surface step H2O* + F* → HF* + OH* on an Ir(211) slab carrying 12.8 preadsorbed F atoms per nm², slab area 1.09 × 10⁻¹⁴ cm² per cell / harmonic transition-state theory on r2SCAN+rVV10//rev-vdW-DF2 (remark: the same calculation in rev-vdW-DF2 missed its lab check on clean surfaces' barriers; the layer rearranges into a higher form than its reference, and a lower one may exist; an adsorbed state may be short-lived) / log10 of the reverse rate coefficient in s⁻¹ per surface site at 300 °C, for unit coverages of the reacting species: 8.9
SiH2Cl2* → SiHCl2* + H* step on CsCl-type RuSi(110) with Ru/Si termination and a tmm precoverage of 2.1 nm⁻², 0.97 nm² cell, tmm: trimethylenemethane / harmonic transition-state theory on rev-vdW-DF2 (remark: this method missed its lab check on clean surfaces' barriers; the surface itself rearranges; the layer rearranges into a higher form than its reference, and a lower one may exist) / log10 of the reverse rate coefficient in s⁻¹ per surface site at 300 °C, for unit coverages of the reacting species: 6.0 / log10 of the probability of reaction per impinging gas molecule at 300 °C, provided the layer does not block it: 0.0